Simulation summary

At the BLYP+SOC level, FrKNaBi (#164) (at the lattice parameters of FrKNaSb) shows a computed electronic band gap of 0.00 eV.
At the DFT (r2SCAN) level, Au2InBi2 (#194) shows a formation enthalpy of -0.04 eV atom⁻¹.
According to SevenNet-0 (machine-learned potential), Ag5Al4 (#2) (-1.5% [001] uniaxial strain) has a volume of 17.0 Å^3/atom.
According to HISS, CH3N3O2Se (#2) (+0.8% isotropic strain within the (010) plane) has a computed minimum direct energy gap of 5.900 eV.
According to MACE-MPA-0 (machine-learned potential), Ga2SbAs (#31) has a volume of 28.7 Å^3/atom.
At the MACE-MPA-0 (machine-learned potential) level, LiNbS3 (#148) shows a lowest ω_opt(Γ) (< 0 if imaginary) of 63.19 cm-1.
At the SevenNet-l3i5 (machine-learned potential) level, PtAgF6 (#148) (initial space group R-3) shows a formation enthalpy of -1.33 eV atom⁻¹.
According to DFT (PBEsol), Y2Mn3FeSi4 (#115) ([001], [110] shear strain component = +3%) has a computed electronic band gap of 0.00 eV.